{"formula": "SnNbS2", "sg": "R-3m", "xc": "r2SCAN+rVV10", "formation energy [eV/atom]": -0.94}
{"formula": "ordered In0.5Al1.5O3", "sg": "R3", "xc": "r2SCANh", "formation energy [eV/atom]": -2.91}
{"formula": "Cs2ThO3", "sg": "C2/m", "xc": "r2SCAN+rVV10", "formation energy [eV/atom]": -2.76}
{"formula": "CaZnGa4O8", "sg": "F-43m", "xc": "HSEsol", "formation energy [eV/atom]": -2.13}
{"formula": "Ca2GaO2(BO3)", "sg": "Ima2", "xc": "DFT (r2SCAN)", "formation energy [eV/atom]": -2.80}
{"formula": "NaHf4Cu2Si4P2Se2Cl", "sg": "I4/mmm", "xc": "r2SCAN+rVV10", "formation energy [eV/atom]": -1.02}
{"formula": "Ca3YRu4Ge2Si2", "sg": "P4mm", "xc": "DFT (r2SCAN)", "formation energy [eV/atom]": -0.69}
{"formula": "Sc6Nb2C7", "sg": "Fm-3m", "xc": "DFT (r2SCAN)", "formation energy [eV/atom]": -0.66}
{"formula": "AgPt17S36", "sg": "P-3m1", "xc": "HSE06+D3", "formation energy [eV/atom]": -0.36}
{"formula": "selenium dioxide", "sg": "I4/m", "xc": "r2SCAN+rVV10", "formation energy [eV/atom]": -0.69, "experiment": "SeO2 (P42/mbc): formation enthalpy -53.8 kcal/mol (298 K)"}
{"formula": "BaZr2Ir3Al3", "sg": "P4/nmm", "xc": "DFT (r2SCAN)", "formation energy [eV/atom]": -0.71}
{"formula": "Sn2TeI2", "sg": "R-3m", "xc": "rev-vdW-DF2", "formation energy [eV/atom]": -0.42}
{"formula": "Ba4Mn4SiO3(PO4)(P2O7)3", "sg": "P1", "xc": "r2SCAN+U", "formation energy [eV/atom]": -2.80}
{"formula": "TaW3Ir4Pt4", "sg": "C2/m", "xc": "DFT (r2SCAN)", "formation energy [eV/atom]": -0.38}
{"formula": "Zr11N15", "sg": "C2/m", "xc": "DFT (r2SCAN)", "formation energy [eV/atom]": -1.70}
{"formula": "CoTiTa3O10", "sg": "P42nm", "xc": "DFT (r2SCAN)", "formation energy [eV/atom]": -2.87}
{"formula": "copper niobate", "sg": "P2_1/c", "xc": "r2SCAN+U+rVV10", "formation energy [eV/atom]": -2.47}
{"formula": "NaLi2In4Rh5F30", "sg": "P-3", "xc": "DFT (r2SCAN)", "formation energy [eV/atom]": -2.36}
{"formula": "TiTa2Si6", "sg": "Cmcm", "xc": "r2SCAN+rVV10", "formation energy [eV/atom]": -0.37}
{"formula": "HfZr7Si10Se2", "sg": "Amm2", "xc": "DFT (r2SCAN)", "formation energy [eV/atom]": -0.93}
{"formula": "tungsten dioxide", "sg": "P6_3/mmc", "xc": "r2SCAN+rVV10", "formation energy [eV/atom]": -2.09, "experiment": "WO2 (monoclinic, P21/c): formation enthalpy -589.5 kJ/mol (298 K)"}
{"formula": "LaReB4", "sg": "Pbam", "xc": "r2SCAN+rVV10", "formation energy [eV/atom]": -0.50}
{"formula": "Y5Hf3N8", "sg": "P4/mmm", "xc": "DFT (r2SCAN)", "formation energy [eV/atom]": -1.91}
{"formula": "CsLi3MgTe3", "sg": "Cmme", "xc": "r2SCAN+rVV10", "formation energy [eV/atom]": -1.21}